Simulation summary

According to HSE06@PBE, SnGeS₂ in Pmn2₁ has a calculated minimum direct band gap of 1.601 eV.

According to DFT (PBEsol), MnNbSi₂ in P2₁ (uniaxial strain ∥ [010]: +0.8%) has a d_max from Mn to its first coordination shell of 2.289 angstrom and a mean lateral strain ε_lat of -0.229 %.

According to PBE+U, Rb₃Mn₂F₉ in P6₃/mmc has a ΔHf of -2.9 eV atom⁻¹.

According to DFT (PBE), LiSbS2 in R-3m has a ΔHf of -0.7 eV atom⁻¹.

At the SevenNet-l3i5 (machine-learned potential) level, Ag₂Cu₃ in R-3m (applied [1-100]–[0001] shear of +3.38%) shows an E_strained − E_unstrained of 1.268 meV atom⁻¹ and a shear component of the stress tensor of 0.809 GPa.

At the DFT (PBE) level, CeFeRuP₂ in I-4m2 shows a ΔHf of -1.0 eV atom⁻¹.

According to PW91, Sn₆SSe₅ in C2/m (keeping the Pb₆SSe₅ lattice) has a calculated VBM–CBM gap of 0.0 eV.

According to r2SCAN meta-GGA, InGaNAs in P3m1 (+1% (11-20) biaxial strain) has a lattice strain Δd/d0 of the (11-20) planes of -0.745 %.

At the PET-OMAD-S (machine-learned potential) level, B3NP2 in Imm2 (+2% biaxial strain in the (100) plane) shows an E_strained − E_unstrained of 12.40 meV atom⁻¹ and a mean in-plane stress σ∥ (positive = tensile) of 10.20 GPa.

According to DFT (PBE), SnCO₄ in C2 has a ΔHf of -1.2 eV atom⁻¹.

At the HSE06@PBE level, Li2NbPO6 in R3 (on the lattice of Li2NbAsO6) shows a calculated minimum direct band gap of 4.770 eV.

At the DFT (PBEsol) level, IrPt₇ in Cmmm (-1.5% (001) biaxial strain) shows a d_max from Pt to its first coordination shell of 2.788 angstrom and a lattice strain Δd/d0 of the (001) planes of 1.931 %.